First-principles data

At the DD-PBE0 on HSE06 geometries level, Mg on Al's site in α-Al2O3 (space group R-3c) (charge +1, spin 1, about C1 symmetry, nucleus: Al with 6 O at 1.83 to 1.99 Å, 6.6 Å from the atom with the most spin) (remark: the isotropic part lacks core polarization) shows an a_iso(²⁷Al) of -12.3 MHz and a b(²⁷Al) = (A∥ − A_iso)/2 of 0.48 MHz.
At the HSE06 level, the gallium-sulfur pair (Ga_Al–S_N) in wurtzite aluminium nitride (charge 0, spin 1/2, about Cs symmetry, nucleus: Al with 4 N at 1.87 to 1.90 Å, 4.93 Å from the atom with the most spin, mean of 2 alike) (remark: the isotropic part lacks core polarization) shows an a_iso(²⁷Al) of 31.8 MHz and a b(²⁷Al) = (A∥ − A_iso)/2 of 1.28 MHz.
At the DD-PBE0 on HSE06 geometries level, the aluminum-titanium pair (Al_Zr–Ti_Hf) in hafnium zirconate (HfZrO₄) (space group Pc) (polar orthorhombic phase, Hf and Zr in alternate (001) planes, charge 0, spin 1/2, about C1 symmetry, nucleus: Al with 6 O at 1.92 to 1.98 Å, part of the defect, 1.97 Å from the atom with the most spin) (remark: a lower, rearranged state exists; the isotropic part lacks core polarization) shows an a_iso(²⁷Al) of -22.9 MHz and a b(²⁷Al) = (A∥ − A_iso)/2 of 0.94 MHz.
According to HSE06, the aluminum-aluminum pair (Al_Ge–Al_Ge) in tetragonal germanium oxide (charge -1, spin 1/2, about Cs symmetry, nucleus: Al with 6 O at 1.84 to 2.01 Å, part of the defect, 2.01 Å from the atom with the most spin) (remark: the isotropic part lacks core polarization) has an a_iso(²⁷Al) of -12.8 MHz and a b(²⁷Al) = (A∥ − A_iso)/2 of 0.95 MHz.
According to HSE06, the aluminum-fluorine pair (Al_Hf–F_O) in polar orthorhombic hafnium dioxide (space group Pca2₁) (charge +1, spin 1/2, on the O site with 3 Hf at a mean 2.10 Å, about C1 symmetry, nucleus: Al with 5 O at 1.88 to 1.98 Å, part of the defect, 1.89 Å from the atom with the most spin) (remark: a lower, rearranged state exists; the electron may be partly the host's own; the isotropic part lacks core polarization) has an a_iso(²⁷Al) of -34.4 MHz and a b(²⁷Al) = (A∥ − A_iso)/2 of 0.75 MHz.
At the PBEsol on HSE06 geometries level, the aluminum-calcium pair (Al_Ga–Ca_Ga) in wurtzite gallium(III) nitride (space group P6₃mc) (charge 0, spin 1/2, about C1 symmetry, nucleus: Al with 4 N at 1.84 to 1.91 Å, part of the defect, 5.34 Å from the atom with the most spin) (remark: the isotropic part lacks core polarization) shows an a_iso(²⁷Al) of -1.46 MHz and a b(²⁷Al) = (A∥ − A_iso)/2 of 0.12 MHz.